Simulation summary

We ran PBEsol on AlN in the NaCl (B1) structure containing 33.3% calcium and 16.7% vanadium on the metal sites (fully relaxed, single Al$_{24}$Ca$_{16}$V$_8$N$_{48}$ SQS) (remark: not checked against measurements) and found that its lattice constant a is 4.419 Å. When Mo substituting for one Si atom at a depth of 5.1 Å in Si-terminated PtSi(011) (indexed with b < a < c) is calculated with BEEF-vdW on rescaled rev-vdW-DF2 geometries (remark: the same calculation in rev-vdW-DF2 missed its lab check on pure metals), the substitution energy (Mo taken from solid Mo, Si returned to solid Si) is 3.06 eV.